Simulation summary

HSE06 hybrid DFT predicts that the (100) surface of La6ZnIn (I4/mmm) (13.2 Å thick film) has a near-Fermi-level density of states (DOS, window half-width ≈ 0.2 eV) of 0.951 states/eV per atom.
HSE06 hybrid DFT gives a neutral Zr-on-Nb antisite defect (site 1 of 2) in ZrNb3N4 (P-6m2) (calculated in a cell of 32 atoms) a near-Fermi-level density of states (DOS, window half-width ≈ 0.4 eV) of 0.184 states/eV per atom.
HSE06 hybrid DFT predicts that the (001) surface of RbAuBr4 (P21/c) (17.5 Å film) has a calculated band gap of 2.46 eV.
DFT (PBEsol) gives Bi substituting for Se in CoSe (R3m) (1 in 15) a near-Fermi-level density of states (DOS, window half-width ≈ 0.4 eV) of 0.812 states/eV per atom.
N12-SX gives FrTl2Cl3 (I4/mmm) a calculated band gap of 4.19 eV.
HSE06 hybrid DFT predicts that La3Mn4Sn4 (Immm) (remark: not the ground state; doubtful: it includes the strain energy of another functional's geometry) has a heat of formation of -0.57 eV per atom.
rMS-RPBEl gives the (10-10) surface of BaMgAu (P-62m) (21.0 Å film) a calculated band gap of 0.00 eV.
DFT (PBEsol) gives the (11-20) surface of Eu2PI (R-3m) (4.3 Å thick film) a maximum spin magnetic moment on a single atom of 6.810 μ_B.
HSE06 hybrid DFT gives a Te atom occupying a Br lattice site in Cs2GeCl5Br (I4mm) (1 of 4 replaced) a calculated ε(lowest unoccupied) − ε(highest occupied) of 1.286 eV, a M_tot per cell of 1 μ_B and a maximum spin magnetic moment on a single atom of 0.623 μ_B.
DFT (PBEsol) predicts that the (110) surface of B2 SmTl (5.5 Å thick film) has a net spin moment of 3.04 μ_B/atom.
HSE06 hybrid DFT predicts that the (10-10) surface of KScSe2 (P-3m1) (13.6 Å thick film) has an average nearest-neighbor distance ⟨d_NN⟩ of 2.805 angstrom, a height difference between the highest and lowest nuclei in the film of 12.43 angstrom and a shortest interatomic distance d_min of 2.578 angstrom.
HSE06+D3(BJ) gives a Cl atom occupying a Te lattice site (next to 4 Te and 2 Zr) in zirconium pentatelluride (Cmcm) (1 of 30 replaced) a calculated ε(lowest unoccupied) − ε(highest occupied) of 0.000 eV.